Calculated properties

We ran LDA on MoSeS [#12] ((100)-plane biaxial strain: -1%) and found that its hole effective mass (harmonic mean over directions) is 0.864 m₀, its strain energy Es is 3.093 meV atom⁻¹ and its mean in-plane stress (negative in compression) is -2.735 GPa. When Al4AsSb3 [#160] is calculated with PBE, the hole effective mass (harmonic mean over directions) is 0.170 m₀, the shear modulus (VRH average) is 31.53 GPa, the polycrystalline Young's modulus (Hill) is 78.77 GPa, the C11 is 98.72 GPa and the C12 is 30.99 GPa.